{"compound": "NH3 adsorbed on Mo(321) precovered with 6.3 Br per nm²", "system": "1.11 nm² cell", "method": "r2SCAN+rVV10//rev-vdW-DF2", "remark": "the same calculation in rev-vdW-DF2 missed its lab check on clean surfaces; the layer rearranges into a higher form than its reference, and a lower one may exist", "adsorption energy (negative if bound) [eV]": -1.20, "change in adsorption energy from the clean surface (positive if weaker) [eV]": 0.09}
{"compound": "bare GaN(10-10)", "system": "etch step *GaBr + HBr(g) → *GaBr-Br + H (on 1 N), where Br is shared with Ga (HBr splitting its H-Br bond; once the site has reacted with 1 HBr), 0.99 nm² cell", "method": "HSE06-D3(BJ)//r2SCAN+rVV10", "remark": "not checked against measurements; a barrierless path may exist; the molecule first splits at other atoms; the saddle may be that of another motion", "activation barrier (from an intermediate) [eV]": 0.42, "transition-state energy (relative to the separated reactants) [eV]": -0.67}
{"compound": "baddeleyite (zirconia)", "system": "Ni on the Zr site (Ni(Zr)), charge +2, spin 1, about C1 symmetry, nucleus: Ni with 6 O at 1.84 to 2.00 Å, part of the defect, 1.92 Å from the atom with the most spin", "method": "PBEsol on HSE06 geometries", "remark": "not checked against measurements; a lower, rearranged state exists", "quadrupole coupling eQVzz/h of ⁶¹Ni [MHz]": 5.13}
{"compound": "Zn-for-W substitution in amorphous Ni₅₅W₄₅", "system": "averaged over sites", "method": "PBEsol on r2SCAN geometries", "remark": "not checked against measurements; a learned potential made the glass; only 1 site gave a value; sites were chosen for an easy hop of the host's atom", "binding energy to a neighbouring W vacancy (positive if they attract) [eV]": -0.04, "barrier to hop into a neighbouring W vacancy [eV]": 0.13}
{"compound": "Si(100)-(2×1) slab with one OH at the same end of every dimer in a row and one H at the opposite end", "system": "C atom (in C8H25N4Zr; bonded to 3 H and N; one of 8 alike) of reacted Zr(NMe2)4 (turned into C8H25N4Zr (with H from the slab, on O)), surface coverage 0.85 nm⁻²", "method": "r2SCAN ΔSCF on r2SCAN+rVV10 geometries", "remark": "not checked against measurements; the surface is metastable, as it has a lower form; other products may be lower", "core-level C 1s binding-energy shift (relative to C bonded to 3 H and N in gaseous Zr(NMe2)4, a mean over 8 such atoms) [eV]": -0.76, "initial-state part of the C 1s shift (relative to C bonded to 3 H and N in gaseous Zr(NMe2)4, a mean over 8 such atoms) [eV]": 0.49, "final-state (screening) part of the C 1s shift (relative to C bonded to 3 H and N in gaseous Zr(NMe2)4, a mean over 8 such atoms) [eV]": -1.25}
{"compound": "MgZnO₂ in space group Pmc2₁ doped to 2.6×10²¹ cm⁻³ with Al on the Mg sublattice (12.5% of sites)", "system": "ordered alloy phase, periodic dopants in the neutral charge state, undoped r2SCAN lattice vectors, spin-orbit effects omitted", "method": "TASK on r2SCAN geometries", "remark": "not checked against measurements", "Fermi level above the conduction band edge (undoped host with as many electrons in jellium) [eV]": 1.511}
{"compound": "CCHCHC adsorbed on Ir(111) precovered with 3.9 N per nm²", "system": "1.03 nm² cell", "method": "optB88-vdW//rev-vdW-DF2", "remark": "the same calculation in rev-vdW-DF2 missed its lab check on clean surfaces", "formation energy (against CH4(g) and H2(g)) [eV]": 4.90, "change in adsorption energy from the clean surface (positive if weaker) [eV]": 0.91}
{"compound": "the reaction [CH3][N]1[SiH2]2[N]([CH3])[C]12[CH3]* → cyclo[C(CH3)N(CH3)SiH2N(CH3)]* on Ni/Si-terminated NiSi(010) (axes b < a < c)", "method": "optB88-vdW//rev-vdW-DF2", "remark": "not checked against measurements; a bond is so stretched that an adsorbate may be little more than its pieces", "reaction energy (each species adsorbed separately) [eV]": -0.27}
{"compound": "fluorinated rutile SnO₂(110) slab with 9.3 surface F per nm²", "system": "reaction Sn* + 4 F* + 4 HI(g) → Sn vacancy + SnI4(g) + 4 HF(g) at a top Sn atom (originally bonded to 5 O and 1 F), 1.29 nm² surface cell", "method": "rev-vdW-DF2//r2SCAN+rVV10", "remark": "r2SCAN+rVV10 missed its lab check on which materials etch; sensitive to the slab's thickness", "overall reaction energy per atom removed [eV]": 2.14}
{"compound": "amorphous phase of In-Ga-Zn-O with 3:1:1 cation stoichiometry", "system": "O atom (bonded to 1 In and 2 Ga; 3.14 Å from the defect) at an O vacancy with one H 2.7 Å away (charge -1; as H on metal; the missing O was bonded to 2 In and 1 Ga; the metals nearest to the vacant site are In at 1.5 Å, Ga at 1.7 Å, In at 2.9 Å, Zn at 3.2 Å and In at 3.3 Å)", "method": "r²SCAN", "remark": "such values missed their lab check; a learned potential made the glass; metals trap two of the electrons, and in HSE06 such forms are almost never as stable as charge +1; includes a lasting rearrangement of the glass", "quadrupole coupling C_Q of ¹⁷O [MHz]": 4.76, "field-gradient asymmetry η": 0.27}
{"compound": "wurtzite aluminum nitride", "space_group": "P6₃mc", "system": "Zr on the Al site (Zr(Al)), q = -1, 2 unpaired spins", "method": "PBEsol", "remark": "from a small supercell, whose images affect the defect strongly", "distance from Zr to N (the 3 nearest N) [Å]": 2.10, "stretching force constant between Zr and N (the 3 nearest N) [eV/Å²]": 12.7, "distance from Zr to N (the 4th nearest N) [Å]": 2.32, "stretching force constant between Zr and N (the 4th nearest N) [eV/Å²]": 5.4}
{"compound": "excess Rh atom in non-crystalline Ge₂As₃Se₅", "system": "in charge state -1, EF = (E_VBM + E_CBM)/2, averaged over the most favourable site per cell", "method": "r²SCAN", "remark": "not checked against measurements; a learned potential made the glass; the guest binds to a flaw of the glass in some cells; the glass settled further in some cells", "solution energy (against bulk Rh) [eV]": -0.19, "solution energy (against a free Rh atom) [eV]": -5.60}